interstitial H at the 52.2° Σ75 asymmetric GB in bcc Mo with (3 -4 0)/(2 -11 10) planes, site 1 of 210, sorted from most to least stable with an ML potential, 0.67 solute atoms nm⁻² by PBEsol (remark: not checked against measurements) -> energy change on moving the solute from its most stable site in bulk Mo to this site (negative if bound) -0.92 eV